Computed values

ε-Cu3Sn (space group Pmmn)
functional: the Boltzmann equation for a metal (on r²SCAN's electron-phonon coupling, with PBEsol's spin-orbit correction)
r2SCAN electron mean free path at room temperature, including any spin-orbit correction: 16.0 nm
phonon-limited electrical resistivity at room temperature: 6.39 uOhm cm
electrical resistivity of a square nanowire 8 nm wide at room temperature (r2SCAN, with any SOC correction): 15.9 uOhm cm
r2SCAN Drude scattering time τ of electrons at room temperature, including any SOC correction: 13.9 fs
resistivity anisotropy ρ_max/ρ_min (r2SCAN, with any spin-orbit correction): 1.31
electrical resistivity due to phonon scattering at room temperature in the direction of highest conductivity (r²SCAN plus any spin-orbit coupling correction): 5.58 uOhm cm
observed: Cu3Sn (ε, orthorhombic, Cmcm): resistivity 8.8 μΩ cm

CuFe2InSe4 (space group I-42m), (213) surface
functional: DFT (r2SCAN)
remark: may be polar
surface energy σ: 0.5 J/m2